| compound | system | theory | remark | reaction barrier [eV] | reverse activation barrier measured from the adsorbed final state [eV] |
|---|---|---|---|---|---|
| α-cristobalite SiO₂(101) surface with a single-silanol density of 4.9 nm⁻² | reaction O-Si(OEt)3* → O-Si(OH)(OEt)2* + CH2=CH2 (alkene elimination; following O-H* + Si(OEt)4 → O-Si(OEt)3* + EtOH; the grafted Si is bonded to one O of the surface), slab model with a 1.63 nm² lateral cell | ωB97M-V//r²SCAN+rVV10 | not checked against measurements | 2.42 | 1.78 |